Crystal	System	Theory	Remark	Result
MoF$_{6}$ on clean Cu(100)	coverage 0.99 per nm², intact	vdW-DF2	the same calculation in r2SCAN+rVV10 missed its lab check	adsorption energy (negative if bound) -1.60 eV
B$_{2}$H$_{6}$ on hydroxylated bixbyite In$_{2}$O$_{3}$(111) with 3.4 bridging OH per nm²	coverage 0.56 per nm², intact	HSE06-D3//r2SCAN+rVV10	not checked against measurements; at best metastable, as a reacted form is lower in r2SCAN+rVV10	adsorption energy (negative if bound) -0.50 eV
SiH2(NEt2)2 adsorbed on α-cristobalite SiO2(101) with 4.9 F per nm²	coverage 0.61 per nm², intact	rev-vdW-DF2//r2SCAN+rVV10	not checked against measurements	adsorption energy (negative if bound) -0.51 eV
SiI$_{3}$N(C(CH$_{3}$)(NCH$_{3}$))(CH$_{3}$) adsorbed on the mixed Co/Si-terminated CoSi$_{2}$(110) surface	-	r2SCAN+rVV10//rev-vdW-DF2	the same calculation in rev-vdW-DF2 missed its lab check; a lower, chelated state may have been missed; some starts fell apart, so it may be short-lived	adsorption energy (negative if bound) -1.24 eV; formation energy (against CH4(g), NH3(g), SiH4(g), HI(g) and H2(g)) 1.10 eV